Calculated properties

compound	symmetry	case	method	enthalpy of formation [eV per atom]
Re<sub>2</sub>SSe<sub>3</sub>	P-1, triclinic	two-dimensional structure, 1L nanosheet	rVV10	-0.32